Crystal & Case & Functional & Remark & Core-level C 1s binding-energy shift (relative to C bonded to 3 H and C in gaseous ZnEt2) [eV] & Initial-state part of the C 1s shift (relative to C bonded to 3 H and C in gaseous ZnEt2) [eV] & Final-state (screening) part of the C 1s shift (relative to C bonded to 3 H and C in gaseous ZnEt2) [eV] \\
\hline
amorphous Al2O3 with 7.2 OH per nm² & C atom (in C2H5Zn; bonded to 3 H and C) of the adsorbed product of the step O-H* + ZnEt2 → O-ZnEt* + C2H6, coverage 0.90 per nm² & r²SCAN ΔSCF on r²SCAN+rVV10 geometries & not checked against measurements; one small patch, and a learned potential made the glass; the surface is metastable, as it has a lower form; the product may have lower forms & -0.30 & 0.53 & -0.83 \\